Relaxed structures from a DFT study of Si(OEt)4 adsorbed on fluorinated rutile TiO2(110), with 5.2 terminal F and 5.2 bridging F per nm²

They can include metastable forms and reference structures, such as a clean host or a free molecule. Learned potentials proposed many of the starting structures, and made any amorphous part.

A slab (C8F12H32O76SiTi36), relaxed in r2SCAN+rVV10 with the first 54 atoms held:
165
Lattice="10.9719 0 0 3.3121 10.4601 0 0 0 35" pbc="T T F"
H 0.694 0.504 5
H 3.074 2.247 5
H 5.455 3.991 5
H 7.835 5.734 5
H 10.216 7.477 5
H 12.597 9.221 5
H 6.2 1.511 5.433
O 2.484 1.582 5.391
O 4.865 3.325 5.391
H 8.581 3.255 5.433
H 10.962 4.998 5.433
O 7.245 5.068 5.391
H 2.371 6.741 5.433
O 9.626 6.812 5.391
H 4.751 8.485 5.433
O 12.007 8.555 5.391
H 7.132 10.228 5.433
O 3.415 10.299 5.391
O 6.676 0.872 6.001
O 9.057 2.615 6.001
O 11.438 4.358 6.001
O 2.846 6.102 6.001
O 5.227 7.845 6.001
O 7.608 9.588 6.001
Ti 0 0 7.27
Ti 5.486 0 7.27
O 9.032 0.152 7.27
O 4.321 1.591 7.27
Ti 2.381 1.743 7.27
Ti 7.867 1.743 7.27
O 11.413 1.895 7.27
O 6.701 3.335 7.27
Ti 4.761 3.487 7.27
Ti 10.247 3.487 7.27
O 2.821 3.639 7.27
O 9.082 5.078 7.27
Ti 1.656 5.23 7.27
Ti 7.142 5.23 7.27
O 5.202 5.382 7.27
O 11.463 6.821 7.27
Ti 4.037 6.973 7.27
Ti 9.523 6.973 7.27
O 7.583 7.125 7.27
O 2.871 8.565 7.27
Ti 6.417 8.717 7.27
Ti 11.903 8.717 7.27
O 9.963 8.869 7.27
O 5.252 10.308 7.27
O 6.676 0.872 8.538
O 9.057 2.615 8.538
O 11.438 4.358 8.538
O 2.846 6.102 8.538
O 5.227 7.845 8.538
O 7.608 9.588 8.538
O 2.406 1.716 9.306
O 4.783 3.466 9.29
O 7.16 5.216 9.285
O 9.547 6.963 9.279
O 11.938 8.699 9.287
O 3.349 10.443 9.303
Ti 8.354 6.1 10.417
O 8.619 0.698 10.487
Ti 1.225 0.854 10.524
Ti 6.712 0.861 10.518
O 11.009 2.46 10.53
O 7.117 2.743 10.519
O 2.434 4.205 10.491
Ti 5.897 4.27 10.523
O 9.517 4.497 10.543
O 4.807 5.946 10.522
Ti 2.857 6.072 10.518
O 11.913 6.254 10.525
O 7.184 7.682 10.523
Ti 5.236 7.82 10.523
Ti 10.832 7.884 10.526
O 9.558 9.426 10.519
Ti 7.64 9.581 10.525
O 4.76 0.997 10.568
Ti 9.089 2.613 10.57
Ti 11.443 4.333 10.58
O 3.317 7.973 10.568
Ti 13.146 9.615 10.645
O 5.698 9.714 10.574
Ti 3.551 2.588 10.664
O 4.766 3.503 11.841
O 7.171 5.232 11.834
O 9.525 6.956 11.816
O 11.9 8.735 11.833
O 2.392 1.752 11.856
O 3.322 10.455 11.851
O 8.984 2.501 12.438
O 6.741 0.848 12.534
O 11.576 4.394 12.454
O 2.872 6.024 12.535
O 5.268 7.781 12.53
O 7.676 9.544 12.532
Ti 7.109 5.225 13.634
Ti 9.536 7.046 13.627
Ti 5.521 0.092 13.727
Ti 8.026 1.816 13.703
Ti 12.52 5.123 13.707
Ti 3.966 6.97 13.718
Ti 6.418 8.735 13.706
O 4.404 1.565 13.798
O 6.72 3.314 13.803
O 11.501 6.806 13.765
O 2.884 8.473 13.756
O 5.338 10.234 13.765
Ti 0.029 0.051 13.915
O 9.054 0.162 13.921
Ti 2.328 1.759 13.948
O 11.486 1.797 13.928
O 2.822 3.641 13.923
O 9.116 5.038 13.901
O 5.243 5.375 13.899
O 7.611 7.101 13.878
O 9.98 8.848 13.875
Ti 4.795 3.477 14.011
Ti 11.932 8.683 13.986
F 6.693 0.848 15.048
F 2.875 6.106 15.048
F 5.246 7.828 15.024
F 7.642 9.568 15.029
F 8.928 2.813 15.165
F 11.334 4.56 15.253
F 9.71 6.603 15.64
F 2.508 1.631 15.726
Ti 9.393 4.701 15.672
F 3.45 10.194 15.676
F 4.837 3.432 15.78
F 7.539 4.949 15.795
F 11.954 8.609 15.759
H 11.261 2.056 16.269
H 7.53 7.361 16.704
H 9.761 1.397 16.936
C 10.62 2.031 17.143
H 2.198 3.948 17.242
O 10.097 3.397 17.284
H 3.308 5.293 17.438
H 11.909 6.082 17.557
O 9.248 5.499 17.745
C 7.608 7.307 17.787
H 9.762 7.497 17.809
C 2.548 4.702 17.95
H 0.759 0.562 18.147
H 7.025 3.881 18.072
H 6.835 6.635 18.161
C 8.98 6.855 18.215
H 7.427 8.307 18.186
C 11.38 1.573 18.36
C 12.404 5.605 18.411
H 1.279 2.198 18.552
Si 10.038 4.347 18.632
H 3.012 4.198 18.8
H 8.348 1.996 19.061
H 6.005 2.858 19.071
C 6.851 3.548 19.096
H 12.778 6.398 19.061
O 11.432 4.874 19.208
H 10.755 1.54 19.255
H 9.071 6.828 19.304
C 8.055 2.848 19.683
H 6.573 4.411 19.704
O 9.191 3.725 19.84
H 7.842 2.474 20.685

A slab (C8F12H32O76SiTi36), relaxed in r2SCAN+rVV10 with the first 54 atoms held:
165
Lattice="10.9719 0 0 3.3121 10.4601 0 0 0 35" pbc="T T F"
H 0.694 0.504 5
H 3.074 2.247 5
H 5.455 3.991 5
H 7.835 5.734 5
H 10.216 7.477 5
H 12.597 9.221 5
H 6.2 1.511 5.433
O 2.484 1.582 5.391
O 4.865 3.325 5.391
H 8.581 3.255 5.433
H 10.962 4.998 5.433
O 7.245 5.068 5.391
H 2.371 6.741 5.433
O 9.626 6.812 5.391
H 4.751 8.485 5.433
O 12.007 8.555 5.391
H 7.132 10.228 5.433
O 3.415 10.299 5.391
O 6.676 0.872 6.001
O 9.057 2.615 6.001
O 11.438 4.358 6.001
O 2.846 6.102 6.001
O 5.227 7.845 6.001
O 7.608 9.588 6.001
Ti 0 0 7.27
Ti 5.486 0 7.27
O 9.032 0.152 7.27
O 4.321 1.591 7.27
Ti 2.381 1.743 7.27
Ti 7.867 1.743 7.27
O 11.413 1.895 7.27
O 6.701 3.335 7.27
Ti 4.761 3.487 7.27
Ti 10.247 3.487 7.27
O 2.821 3.639 7.27
O 9.082 5.078 7.27
Ti 1.656 5.23 7.27
Ti 7.142 5.23 7.27
O 5.202 5.382 7.27
O 11.463 6.821 7.27
Ti 4.037 6.973 7.27
Ti 9.523 6.973 7.27
O 7.583 7.125 7.27
O 2.871 8.565 7.27
Ti 6.417 8.717 7.27
Ti 11.903 8.717 7.27
O 9.963 8.869 7.27
O 5.252 10.308 7.27
O 6.676 0.872 8.538
O 9.057 2.615 8.538
O 11.438 4.358 8.538
O 2.846 6.102 8.538
O 5.227 7.845 8.538
O 7.608 9.588 8.538
O 2.402 1.72 9.304
O 4.788 3.47 9.294
O 7.151 5.217 9.283
O 9.541 6.964 9.282
O 11.939 8.713 9.285
O 3.344 10.444 9.309
Ti 8.328 6.082 10.412
O 8.618 0.702 10.5
Ti 1.205 0.842 10.526
Ti 6.702 0.864 10.518
O 11.006 2.462 10.535
O 7.115 2.744 10.524
O 2.434 4.207 10.492
Ti 5.889 4.271 10.547
O 9.512 4.498 10.531
O 4.804 5.947 10.531
Ti 2.849 6.073 10.525
O 11.909 6.258 10.504
O 7.183 7.682 10.528
Ti 5.227 7.822 10.528
Ti 10.831 7.888 10.495
O 9.555 9.426 10.52
Ti 7.636 9.575 10.527
O 4.76 0.999 10.565
Ti 3.536 2.581 10.638
Ti 9.085 2.609 10.583
Ti 11.434 4.337 10.564
O 3.314 7.978 10.566
O 5.695 9.715 10.569
Ti 13.135 9.613 10.679
O 4.76 3.507 11.844
O 7.196 5.229 11.841
O 9.536 6.957 11.814
O 11.895 8.715 11.838
O 0.005 0.006 11.858
O 2.398 1.745 11.85
O 11.56 4.428 12.43
O 6.745 0.843 12.535
O 8.982 2.525 12.457
O 2.836 6.052 12.533
O 5.252 7.791 12.529
O 7.661 9.55 12.529
Ti 9.54 7.012 13.58
Ti 5.512 0.079 13.721
Ti 8.006 1.822 13.704
Ti 12.497 5.099 13.717
Ti 7.087 5.264 13.669
Ti 3.932 6.989 13.716
Ti 6.401 8.736 13.716
O 4.419 1.576 13.767
O 6.723 3.319 13.809
O 2.867 8.49 13.797
O 5.303 10.224 13.763
O 9.036 0.162 13.913
Ti 2.327 1.741 13.916
O 11.491 1.811 13.934
O 2.803 3.637 13.905
O 5.235 5.387 13.864
O 11.456 6.806 13.874
O 7.612 7.127 13.869
O 9.962 8.842 13.901
Ti 10.978 0.074 13.96
Ti 4.789 3.473 13.969
O 9.15 5.13 14.022
Ti 11.895 8.697 14.027
F 6.679 0.848 15.048
F 2.872 6.087 15.041
F 5.234 7.824 15.021
F 7.62 9.593 15.021
F 11.285 4.484 15.136
F 8.933 2.712 15.253
F 2.597 1.551 15.677
F 4.795 3.473 15.749
F 7.454 5.028 15.675
F 3.402 10.289 15.724
Ti 9.35 4.577 15.78
F 11.943 8.674 15.796
F 9.669 6.23 16.386
H 1.311 2.981 16.543
H 6.503 2.016 17.11
H 12.685 5.452 17.132
H 9.06 1.1 17.348
O 10.612 3.801 17.408
H 6.351 4.502 17.423
C 12.031 3.433 17.493
O 8.302 3.932 17.684
H 2.965 4.344 17.679
C 1.919 4.626 17.813
H 10.709 0.774 17.884
C 6.398 2.455 18.1
C 6.904 3.873 18.113
C 9.678 0.877 18.223
H 12.583 9.252 18.206
H 5.333 2.457 18.342
H 1.135 2.658 18.261
Si 9.564 3.507 18.655
H 10.892 6.618 18.665
H 6.919 1.837 18.833
H 1.772 4.966 18.838
C 12.515 10.085 18.908
H 6.862 4.316 19.113
O 9.615 1.991 19.162
H 8.548 6.053 19.235
H 11.475 10.185 19.224
C 10.531 6.747 19.685
H 10.238 7.792 19.803
H 13.127 9.867 19.784
O 9.697 4.461 19.935
C 9.342 5.86 19.963
H 11.343 6.538 20.383
H 8.94 6.041 20.961

A slab (C8F12H32O76SiTi36), relaxed in r2SCAN+rVV10 with the first 54 atoms held:
165
Lattice="10.9719 0 0 3.3121 10.4601 0 0 0 35" pbc="T T F"
H 0.694 0.504 5
H 3.074 2.247 5
H 5.455 3.991 5
H 7.835 5.734 5
H 10.216 7.477 5
H 12.597 9.221 5
H 6.2 1.511 5.433
O 2.484 1.582 5.391
O 4.865 3.325 5.391
H 8.581 3.255 5.433
H 10.962 4.998 5.433
O 7.245 5.068 5.391
H 2.371 6.741 5.433
O 9.626 6.812 5.391
H 4.751 8.485 5.433
O 12.007 8.555 5.391
H 7.132 10.228 5.433
O 3.415 10.299 5.391
O 6.676 0.872 6.001
O 9.057 2.615 6.001
O 11.438 4.358 6.001
O 2.846 6.102 6.001
O 5.227 7.845 6.001
O 7.608 9.588 6.001
Ti 0 0 7.27
Ti 5.486 0 7.27
O 9.032 0.152 7.27
O 4.321 1.591 7.27
Ti 2.381 1.743 7.27
Ti 7.867 1.743 7.27
O 11.413 1.895 7.27
O 6.701 3.335 7.27
Ti 4.761 3.487 7.27
Ti 10.247 3.487 7.27
O 2.821 3.639 7.27
O 9.082 5.078 7.27
Ti 1.656 5.23 7.27
Ti 7.142 5.23 7.27
O 5.202 5.382 7.27
O 11.463 6.821 7.27
Ti 4.037 6.973 7.27
Ti 9.523 6.973 7.27
O 7.583 7.125 7.27
O 2.871 8.565 7.27
Ti 6.417 8.717 7.27
Ti 11.903 8.717 7.27
O 9.963 8.869 7.27
O 5.252 10.308 7.27
O 6.676 0.872 8.538
O 9.057 2.615 8.538
O 11.438 4.358 8.538
O 2.846 6.102 8.538
O 5.227 7.845 8.538
O 7.608 9.588 8.538
O 2.407 1.732 9.279
O 4.787 3.477 9.28
O 7.167 5.219 9.281
O 9.547 6.963 9.281
O 11.929 8.707 9.28
O 3.337 10.45 9.28
O 8.62 0.722 10.529
Ti 6.68 0.852 10.495
O 4.761 0.996 10.545
O 11.001 2.464 10.526
Ti 9.061 2.598 10.501
O 7.142 2.74 10.547
O 2.41 4.208 10.525
Ti 11.443 4.337 10.509
O 9.523 4.484 10.546
O 4.79 5.952 10.529
Ti 2.846 6.082 10.501
O 11.902 6.227 10.545
O 7.172 7.695 10.526
Ti 5.231 7.825 10.494
O 3.312 7.971 10.547
O 9.552 9.438 10.527
Ti 7.611 9.568 10.5
O 5.693 9.714 10.544
Ti 1.161 0.825 10.569
Ti 3.543 2.569 10.57
Ti 5.922 4.313 10.573
Ti 8.304 6.056 10.572
Ti 10.681 7.797 10.576
Ti 13.062 9.541 10.569
O 2.395 1.737 11.82
O 4.776 3.477 11.821
O 7.156 5.224 11.822
O 9.538 6.964 11.823
O 11.917 8.71 11.821
O 3.33 10.453 11.82
O 6.698 0.845 12.516
O 9.087 2.598 12.52
O 11.467 4.332 12.527
O 2.862 6.072 12.518
O 5.259 7.824 12.516
O 7.632 9.562 12.523
Ti 7.939 1.659 13.695
Ti 10.324 3.399 13.734
Ti 1.726 5.137 13.744
Ti 4.103 6.887 13.687
Ti 6.486 8.63 13.718
Ti 8.867 10.377 13.711
O 9.038 0.163 13.775
O 4.364 1.544 13.784
O 11.417 1.903 13.79
O 6.744 3.291 13.788
O 2.826 3.647 13.795
O 9.118 5.034 13.801
O 5.2 5.385 13.781
O 11.504 6.782 13.801
O 7.585 7.135 13.787
O 2.912 8.519 13.783
O 9.965 8.877 13.784
O 5.294 10.26 13.788
Ti 2.443 1.666 13.891
Ti 4.827 3.412 13.899
Ti 7.203 5.157 13.898
Ti 9.586 6.897 13.91
Ti 11.961 8.643 13.896
Ti 3.373 10.382 13.891
F 6.701 0.855 15.015
F 9.067 2.587 15.013
F 11.437 4.367 15.008
F 2.88 6.102 15.007
F 5.243 7.823 15.015
F 7.628 9.573 15.025
F 2.403 1.728 15.645
F 4.785 3.46 15.659
F 7.128 5.239 15.655
F 9.521 6.988 15.662
F 11.91 8.745 15.653
F 3.321 10.445 15.651
H 3.987 5.255 17.189
H 2.372 7.193 17.21
H 9.735 1.368 17.293
H 8.412 3.517 17.264
O 11.033 2.937 17.388
O 2.093 4.516 17.357
H 1.52 0.405 17.628
H 3.449 2.012 17.775
C 3.162 5.307 17.902
C 9.957 2.19 17.977
H 6.349 10.025 17.979
C 2.725 6.737 18.135
C 8.738 3.06 18.198
C 2.307 0.277 18.372
Si 1.176 3.622 18.361
H 3.564 7.327 18.511
H 7.915 2.457 18.591
C 2.98 1.598 18.674
H 3.518 4.857 18.838
H 10.287 1.739 18.922
H 8.956 3.859 18.907
H 12.886 6.776 18.862
O 2.048 2.54 19.213
H 5.181 10.315 19.278
H 3.76 1.468 19.429
O 11.448 4.551 19.497
C 11.399 4.297 20.9
H 11.365 3.219 21.087
H 2.541 4.453 21.261
H 10.465 4.734 21.263
H 12.632 5.986 21.415
C 1.614 4.913 21.607
H 1.536 4.759 22.685

The free adsorbate (C8H20O4Si), relaxed in r2SCAN+rVV10:
33
C8H20O4Si
Si 0.206 0.012 0.088
C -2.271 2.87 -0.98
C -1.14 2.302 -0.157
O -0.712 1.072 -0.741
H -3.119 2.183 -0.992
H -1.949 3.029 -2.01
H -2.602 3.824 -0.566
H -1.46 2.137 0.879
H -0.296 3.002 -0.131
C 3.574 0.747 -0.676
C 2.405 1.529 -0.117
O 1.557 0.7 0.676
H 4.254 1.414 -1.21
H 4.128 0.263 0.13
H 3.231 -0.019 -1.372
H 2.759 2.332 0.535
H 1.833 1.989 -0.931
C -2.939 -0.422 1.634
C -1.737 -1.307 1.383
O -0.524 -0.555 1.426
H -2.828 0.112 2.578
H -3.057 0.307 0.831
H -3.848 -1.025 1.682
H -1.661 -2.074 2.158
H -1.834 -1.82 0.419
C 0.656 -3.475 -0.327
C 1.393 -2.235 -0.782
O 0.495 -1.15 -1.013
H -0.122 -3.74 -1.044
H 1.349 -4.315 -0.244
H 0.194 -3.318 0.648
H 2.153 -1.949 -0.045
H 1.907 -2.423 -1.728
